Calculated properties

1. SrLaAlS4 [P21/m]: r2SCAN meta-GGA lanthanum 5d occupation number per atom 1.7, lanthanum 4f occupation number per atom 0.2, barycentre of the filled part of the La 4f band referenced to the valence band edge Ev -1.51 eV, aluminum 3p occupation number per atom 1.7, sulfur 3p occupation number per atom 4.9, barycentre of the filled part of the S 3p band referenced to the valence band edge Ev -1.99 eV
2. milotaite (PdSbSe): r2SCAN meta-GGA selenium 4p occupation number per atom 4.5, occupied Se 4p band center relative to the Fermi level -3.70 eV
3. La2NiIr2 [Immm]: r2SCAN meta-GGA lanthanum 5d occupation number per atom 2.2, occupied La 5d band center relative to the Fermi level -2.70 eV, lanthanum 4f occupation number per atom 0.2, occupied La 4f band center relative to the Fermi level -2.05 eV, nickel 3d occupation number per atom 8.8, occupied Ni 3d band center relative to the Fermi level -1.58 eV
4. Tl4CdBr6 [P4/mnc]: r2SCAN+rVV10 thallium 6s occupation number per atom 1.9, barycentre of the filled part of the Tl 6s band referenced to the valence band edge Ev -3.52 eV, thallium 6p occupation number per atom 0.9, cadmium 4d occupation number per atom 10, barycentre of the filled part of the Cd 4d band referenced to the valence band edge Ev -7.55 eV, bromine 4p occupation number per atom 5.4
5. Cs2PdH4F10 [P21/c]: r2SCAN meta-GGA fluorine 2p occupation number per atom 5.6, barycentre of the filled part of the F 2p band referenced to the valence band edge Ev -2.50 eV
6. CaPtAgGa2 [P4/nmm]: r2SCAN meta-GGA gallium 4p occupation number per atom 2.4, occupied Ga 4p band center relative to the Fermi level -3.02 eV
7. Er5NiPb3 [P63/mcm]: r2SCAN meta-GGA erbium 5d occupation number per atom 2.0, occupied Er 5d band center relative to the Fermi level -2.08 eV, nickel 3d occupation number per atom 8.9, occupied Ni 3d band center relative to the Fermi level -2.13 eV, lead 6s occupation number per atom 1.5, occupied Pb 6s band center relative to the Fermi level -9.04 eV
8. C4H6ClNO6S2 [P212121]: r2SCAN+rVV10 nitrogen 2p occupation number per atom 3.9, barycentre of the filled part of the N 2p band referenced to the valence band edge Ev -4.81 eV, sulfur 3p occupation number per atom 1.6, barycentre of the filled part of the S 3p band referenced to the valence band edge Ev -6.52 eV, chlorine 3p occupation number per atom 5.0, barycentre of the filled part of the Cl 3p band referenced to the valence band edge Ev -2.04 eV